DFT results

A neutral La-site vacancy (V_La) in KLaGeSe4 in P2_1 (pure-element reservoirs, 28-atom supercell) was studied in DFT-HSE06 (remark: doubtful: it includes the strain energy of another functional's geometry), where its formation energy equals 8.45 eV. Within v2-sregTM, the (010) surface of Hf2RuPdBi2 in I-42d (4.5 Å film) is found to have a VBM depth below vacuum of 4.08 eV. Within DFT-r2SCAN, a (010) thin film of YPtAg (around 14 Å in thickness, indices relative to the ordered structure's axes, outermost Y exchanged for Nd) (remark: doubtful: the cell isn't fully relaxed) is found to have an E_vac − E_F of 2.04 eV. Pb substituting for Pt (site 2 of 3) in PtNiAl3 in P3m1 (1 in 12) was studied in DFT-PBEsol, where its electronic density of states near the Fermi level (within about 0.4 eV) equals 0.230 states/eV per atom. Within DFT (LDA), SrPbHf2O6 in Cm is found to have an atomic volume of 14.6 Å³ per atom. Within DFT-r2SCAN, the (110) surface of Rh2NiAl in Fm-3m (4.2 Å film) is found to have a total magnetic moment per atom of 0.56 Bohr magnetons per atom. Within HISS, Pb replacing Si (Pb_Si) in CaAl2Si2 in P6_3/mmc (substituted fraction x = 1/12) is found to have an electronic density of states near the Fermi level (within about 0.4 eV) of 0.087 states/eV per atom. Within HSE12s, a (001) thin film of Mg3PtPd (t_film ≈ 9 Å, surface ∥ parent {110}_tet, Li replacing the outermost Mg) is found to have a calculated energy band gap of 0.00 eV. The (11-20) surface of HfWSi2C4 in P3m1 (6.4 Å film) was studied in r2SCAN+SOC (remark: doubtful: it includes the strain energy of another functional's geometry), where its specific surface energy equals 1.66 J m-2. Within DFT-r2SCAN, a neutral Y-on-La antisite defect (Y_La) (site 1 of 3) in La5Y3Sb8 in R-3m (pure-element reservoirs, 32-atom supercell) is found to have a formation energy of 0.16 eV. Within HISS, the (10-10) surface of Mg2Ir3Sb in P-3m1 (11.5 Å film) (remark: doubtful: it includes the strain energy of another functional's geometry) is found to have a specific surface energy of 1.73 J m-2. A neutral Pt-site vacancy (V_Pt) (10-fold site) in Pt5SnSb in P4/mmm (supercell size: 28 atoms) was studied in rev-vdW-DF2, where its electronic density of states near the Fermi level (within about 0.4 eV) equals 0.404 states/eV per atom. Within DFT (LDA), BaNiZnGe2 in F222 is found to have an electronic density of states near the Fermi level (within about 0.4 eV) of 0.556 states/eV per atom. Within DFT-PBEsol, the (100) face of Ir2Co4Pt in Imm2 (d_slab = 6.5 Å) is found to have an average nearest-neighbor distance of 2.458 Å, a z_max − z_min of the slab's atomic positions of 5.214 Å and a shortest interatomic distance of 2.399 Å. Within DFT-PBEsol, La6CN2 in P-1 is found to have a ΔE_f of -0.68 eV atom⁻¹. The (010) face of Na2CrF4 in P2_1/c (d_slab = 14.0 Å) was studied in r2SCAN+rVV10, where its electron affinity (EA) equals 1.03 eV.